Computed values

Si(110):F (1 F per top Si), etch step (*Si)(*SiF)2SiF + HCl(g) → (*Si)(*SiF)SiClF + *SiHF (HCl breaking the Si-Si chain bond), in-plane cell area of 1.25 nm² by r2SCAN+rVV10 → Δμ_z per cell (TS − initial surface, z pointing out of the surface) -0.11 e Å, Hirshfeld charge of the reacting Cl in the TS -0.09 e, Hirshfeld charge of the reacting H in the TS -0.02 e, change in outward dipole moment per cell from the initial surface to the adsorbed products 0.02 e Å
hydroxylated α-Al₂O₃(0001) surface bearing 15.3 bridging OH per nm², reaction O-H* + Ge(NMe2)4 → O-Ge(NMe2)3* + HNMe2 (first ligand exchange), simulation cell of area 1.37 nm² by r2SCAN+rVV10 → change in outward dipole moment per cell from the pre-reaction to the post-reaction surface (any gaseous product removed) 0.11 e Å
α-cristobalite SiO₂(101) slab with 4.9 single Si–OH groups per square nanometer of surface, reaction Ta-O-H* + ZnEt2 → Ta-O-ZnEt* + C2H6 (next cycle's ligand exchange; following O-H* + TaCl5 → O-TaCl4* + HCl and then O-TaCl4* + H2O → O-TaCl3(OH)* + HCl and then O-TaCl3(OH)* + H2O → O-TaCl2(OH)2* + HCl and then O-TaCl2(OH)2* + H2O → O-TaCl(OH)3* + HCl and then O-TaCl(OH)3* + H2O → O-Ta(OH)4* + HCl; the grafted Ta is bonded to one O and one OH of the surface), simulation cell of area 1.63 nm² by r2SCAN+rVV10 → change in outward dipole moment per cell from the pre-reaction to the post-reaction surface (any gaseous product removed) 0.02 e Å